Computed values

Within rev-vdW-DF2//r2SCAN+rVV10, the reaction O(surface) + H2S(g) → S(surface) + H2O(g) on initially bare amorphous-phase InGaZnO4 with 12.0 × 10¹⁴ S atoms/cm² incorporated in place of O (1.16 nm² cell) (remark: not checked against measurements; a rebuilt layer, which a real surface needn't reach; one patch of a glass that a learned potential made; the slab may be too thin) is found to have an interval-averaged reaction energy (coverage from 7.7/nm² to the current coverage) of -0.52 eV.
An O atom (bonded to 4 In; 3.46 Å from the defect) at interstitial H (charge -1; as a hydroxyl; nearest metals Zn at 2.4 Å, In at 2.5 Å, Zn at 2.7 Å, In at 2.8 Å and In at 3.0 Å) in a-InGaZnO (In:Ga:Zn = 4:1:1) was studied in HSE06 on r2SCAN geometries (remark: such values missed their lab check; a learned potential made the glass; it may ionize in a larger cell; metals trap two of the electrons, and in HSE06 such forms are almost never as stable as charge +1; the sign means little, as η is near 1), where its ¹⁷O QCC (C_Q) equals -1.87 MHz.
an added argon atom in amorphous Ti35Al15N50 (in one cell, at the most stable site, with nearby atoms Ti 2.44, Al 2.70, N 2.70, N 2.76, Ti 2.89, Ti 3.03 Å away) was studied in r2SCAN (remark: a most stable site has a host atom moved to another place, and a lower one may have been missed; a learned potential made the glass), where its ν_min of the three Ar modes (host fixed) equals 151 cm^-1, its Ar local vibrational mode (LVM) frequency (middle of three, fixed host) equals 224 cm^-1 and its highest of the three local vibrational mode (LVM) frequencies of Ar in the frozen host equals 256 cm^-1.
the transition state of the gas-phase oxidative addition Rh(hfac)(CO) + HCl → RhH(hfac)Cl(CO) (singlet path, step 2 of 2; hfac: hexafluoroacetylacetonate) was studied in ωB97X-D3(BJ), where its chlorine–hydrogen distance for the bond that the reaction cleaves equals 1.55 Å, its MBO(Cl–H) for the bond broken during the reaction equals 0.51, its r(Rh–Cl) for the bond made in the reaction equals 2.34 Å, its MBO of the Rh–Cl bond that forms in the reaction equals 0.68, its r(Rh–H) for the bond made in the reaction equals 1.64 Å and its MBO of the Rh–H bond that forms in the reaction equals 0.52.
Within r2SCAN, a regular Si-O bond near the interface of amorphous Hf0.5Zr0.5O2 on amorphous SiO2 (1.5 Å into the amorphous SiO2 from interface 1, total charge 0, reaction: Si-O + H2 → Si-H + H-O) (remark: one path at one site in one model; not checked against measurements) is found to have an initial-state energy relative to the isolated neutral site and gas-phase H2 of 0.58 eV, a ΔETS vs. neutral site + H2(g) of 1.32 eV and a final-state energy relative to the isolated neutral site and gas-phase H2 of 0.48 eV.
the reaction cyclo[CCCHCHCH]* → CCHCHCHC* on Mo(110) precovered with 10.7 O per nm² (1.12 nm² cell) was studied in harmonic transition-state theory on r2SCAN+rVV10//rev-vdW-DF2 (remark: the same calculation in rev-vdW-DF2 missed its lab check on clean surfaces' barriers; the layer has a lower arrangement that the search missed), where its log10 of the forward rate coefficient in s⁻¹ at 200 °C equals 5.3, its log10 of the forward rate coefficient in s⁻¹ at 300 °C equals 6.7 and its log10 of the forward rate coefficient in s⁻¹ at 400 °C equals 7.7.
adsorbed CH2NH on Al-terminated Ni2Al3(10-11) was studied in optB88-vdW//rev-vdW-DF2 (remark: the same calculation in rev-vdW-DF2 missed its lab check on binding energies), where its harmonic Gibbs free energy of adsorption at 10 Pa and 200 °C equals -1.33 eV, its harmonic Gibbs free energy of adsorption at 10 Pa and 300 °C equals -1.06 eV and its harmonic Gibbs free energy of adsorption at 10 Pa and 400 °C equals -0.79 eV.
P at an interstitial site in purple plague (space group #225) (most stable site, P takes a site of Au and pushes that atom out, P next to 8 Al, host Au displaced off the lattice sites, P taken from P2 gas) was studied in r2SCAN+rVV10 on rescaled r2SCAN geometries (remark: not checked against measurements; the lowest interstitial has a host atom off its site, which may take a high barrier to reach; in the undisturbed crystal it would dissolve less, bind to vacancies more strongly and perhaps move faster), where its solution energy E_sol excluding zero-point energy equals 0.53 eV and its dissolution energy with r2SCAN zero-point correction equals 0.54 eV.
the exchange reaction PtF6(g) + GeH4(g) → PtHF5(g) + GeH3F(g) was studied in PW6B95-D3(BJ)//ωB97X-D3(BJ) (remark: not checked against measurements; a species has a lower, rearranged form; strong spin-orbit coupling is left out), where its enthalpy change of the reaction at 298 K equals -156.0 kJ/mol.
Within PBEsol, the polar orthorhombic Pca21 phase of HfO2 with selenium on 1.56% of the anion sites (stress-free, Hf32O63Se cell, uniform polarization reversal with the polar and spacer layers swapping roles) (remark: the same calculation in r2SCAN+rVV10 missed its lab check; real films switch at far lower fields) is found to have a forward-switching intrinsic Ec, from the steepest gradient of the energy–polarization path of 12.9 MV/cm and an intrinsic Ec from the steepest slope of the path (backward) of 12.3 MV/cm.
Within HSE06 on r2SCAN geometries, an O atom (bonded to 4 In at 2.14 to 2.32 Å) in In-Ga-O in the amorphous phase (In:Ga at. ratio 3:1) (defect-free, quenched sample 8) (remark: such values missed their lab check; a learned potential made the glass) is found to have a ¹⁷O QCC (C_Q) of -1.38 MHz.
One H2 molecule in silicon-rich hydrogenated amorphous silicon nitride (SiN:H) with 13% H (modelled as Si52N56H16) (at one cell's bottleneck, in a ring of 7 Si and 5 N atoms, centred 1.3 Å from the nearest atom of the undisturbed glass, closest contact H to H 1.54 Å, at the transition state) was studied in r2SCAN+rVV10 (remark: the glass is a bond-switching model), where its q_Bader(molecule) equals -0.08 e, its internuclear distance of the molecule's bond equals 0.746 Å, its maximum atomic displacement of the glass equals 0.78 Å and its distortion energy of the glass matrix equals 0.91 eV.
gallium phosphide (space group #216) (in shear on (111) along [11-2], other stresses relaxed) was studied in RPBE, where its true shear stress at a shear strain of 1.4% equals 0.57 GPa, its true shear stress at a shear strain of 3.5% equals 1.39 GPa, its true shear stress at a shear strain of 7% equals 2.63 GPa, its true shear stress at a shear strain of 10.5% equals 3.71 GPa, its true shear stress at a shear strain of 14% equals 4.65 GPa and its true shear stress at a shear strain of 17.5% equals 5.42 GPa.
An ordered monolayer of the thiol C10H5F17S (R-SH → RS* + ½ H2, R = 1H,1H,2H,2H-perfluorodecyl) on bare WC(0001), ending in W (2.28 molecules per nm², 1 per cell) was studied in rev-vdW-DF2 (remark: this kind of calculation missed its lab check), where its film thickness from the topmost atom of the uncoated substrate to the topmost atom of the monolayer, ignoring hydrogen equals 10.3 Å.
Within r2SCAN+rVV10 on rev-vdW-DF2 geometries, an ordered monolayer of the sulfonic acid C10H5F17O3S (R-SO3H → RSO3* + ½ H2, R = 1H,1H,2H,2H-perfluorodecyl) on Pt(111) (clean surface) (3 molecules per nm², 1 per cell) (remark: not checked against measurements) is found to have a SAM formation energy per molecule vs the unfunctionalized surface and gas-phase precursor (negative if exothermic) of -1.51 eV and a substrate work function before coating of 5.84 eV.
Within r2SCAN, Sn incorporated on the Mg sublattice in MgZnO2 (space group #26) (an ordered alloy) is found to have a tin Bader net charge at a total defect charge of +2 of 2.40 e, a tin Bader net charge at a total defect charge of +1 of 2.01 e and a tin Bader net charge at a total defect charge of 0 of 1.39 e.
interstitial H in amorphous In-Sb oxide (In:Sb = 5:1) (mean over sites) was studied in DD-PBE0 + transition-state theory with r2SCAN prefactors (remark: a learned potential made the glass; not checked against measurements), where its log10 of the intersite proton jump rate in Hz at 100 °C, lowest-barrier hop between O sites, charge state +1 equals 4.8, its log10 of the intersite proton jump rate in Hz at 250 °C, lowest-barrier hop between O sites, charge state +1 equals 7.1 and its log10 of the intersite proton jump rate in Hz at 400 °C, lowest-barrier hop between O sites, charge state +1 equals 8.4.
Within RPBE, Co diffusion along the Σ13 (31-40)[0001] symmetric tilt grain boundary in hcp Ru (remark: the same calculation in r2SCAN missed its lab check) is found to have an Arrhenius activation energy for diffusion along [0001], including any point-defect formation term of 2.58 eV, an Arrhenius activation energy for diffusion along [5-720], including any point-defect formation term of 2.92 eV, a change in diffusion activation energy from bulk to boundary (direction of lowest activation energy) of -2.00 eV and an activation enthalpy of s·δ·Dgb relative to volume diffusion, lowest-energy direction of -2.45 eV.
a Ge dangling bond back-bonded to three Ge atoms near the Al2O3/Ge(001) interface (0.6 Å into the Ge from interface 2, the lower (001) face of Ge against Al2O3, total charge 0, reaction: among the atoms of Ge• + HCl, a step that breaks O-Al, Al-Cl, O-H and Al-Cl and forms Ge-Cl, Ge-H and Al-O) was studied in r2SCAN (remark: one path at one site in one model; not checked against measurements), where its reaction energy ΔEr (EFS − EIS) equals 2.02 eV.
the oxygen interstitial (O_i) in the vicinity of the SiO2–4H-SiC(11-20) interface (7.4 Å into the 4H-SiC from interface 2, bonded to 1 C + 2 Si at charge +2, bonded to 4 Si at charge -2) was studied in TASK (remark: one site in one model; its depth differs with its charge; the same calculation in HSE06 missed its lab check), where its position of the 0/-2 charge transition level relative to the valence-band maximum of 4H-SiC equals 2.18 eV.
Zn incorporated on the Ga sublattice paired with N incorporated on the O sublattice in monoclinic gallium oxide (in its lowest form at each charge) was studied in HSE06 (remark: the pair may not be bound; the supercell may bias an open shell's anisotropy; its two charges lie on unlike sites or axes; not checked against measurements), where its ε(0/-1) − E_VBM at ΔV/V = -1.5% (hydrostatic) equals 2.198 eV, its ε(0/-1) − E_VBM at ΔV/V = +1.5% (hydrostatic) equals 2.193 eV, its thermodynamic transition level ε(0/-1) relative to the valence band maximum under -2% biaxial strain in the (001) plane equals 1.995 eV, its thermodynamic transition level ε(0/-1) relative to the valence band maximum under +2% biaxial strain in the (001) plane equals 2.253 eV, its ε(0/-1) − E_VBM under [100] uniaxial stress at -1% strain equals 2.108 eV and its ε(0/-1) − E_VBM under [100] uniaxial stress at +1% strain equals 2.277 eV.
Within r2SCAN, Cl on O's site in monoclinic ZrO2 (space group P21/c) (on the O site with 3 Zr neighbours at a mean 2.09 Å, net spin 1 μB at charge 0 and 0 μB at charge -1) (remark: one charge would lose its carrier to a band) is found to have a mass-weighted displacement ΔQ between charge states 0 and -1 of 0.82 amu^½ Å and a maximum atomic displacement between charge states 0 and -1 of 0.08 Å.
Within r2SCAN, substitutional Ti on Al sites at the RuAl(110)/O-terminated α-quartz SiO2(0001) coincidence interface (most stable site, one solute atom per 1.26 nm², matched at 10:6 surface cells, rotated by 0°, SiO2 strained by 1.1% and -1%) (remark: an idealized interface, with no sites tried inside the SiO2; the partner has distorted; may not be fully relaxed; the host has moments that may be an artifact; the interface was relaxed in a higher electronic state) is found to have a shortest Ti–O interatomic distance involving the solute of 2.01 Å, a shortest Ti–Ru interatomic distance involving the solute of 2.50 Å, a Bader charge of solute Ti of 1.73 e and a V_Voronoi of the Ti solute of 13.5 Å^3.
Within r2SCAN, nickel interstitial in amorphous Y2Si2O7 (charge -1, mean over cells' lowest sites) (remark: a learned potential made the glass) is found to have an atoms-in-molecules (AIM) charge on Ni of 0.18 e and a total magnetisation of 1 μ_B.